{"compound": "Mg4O5Zn", "space_group": "R-3m", "method": "DFT (r2SCAN)", "remark": "doubtful: it includes the strain energy of another functional's geometry", "energy of formation [eV per atom]": -2.7}